Computed values

Ba3Ge5 [Cmcm], Ge migration by the interstitial mechanism, path: the easiest | r2SCAN on a learned potential's paths | migration barrier 0.75 eV
BN, Ti migration by the interstitial mechanism, zinc-blende, charge +2 | RPA+ on r2SCAN's orbitals (remark: this method missed its lab check) | migration barrier (in all three dimensions) 0.80 eV
monoclinic ZrO₂, Hf interstitial migration, +2 charge state | HSE06 hybrid DFT | migration barrier (along [1 0 0]) 2.46 eV
rutile SnO₂, N interstitial migration, +3 charge state | RPA+ on r2SCAN's orbitals (remark: this method missed its lab check) | migration barrier (along [0 0 1]) 0.58 eV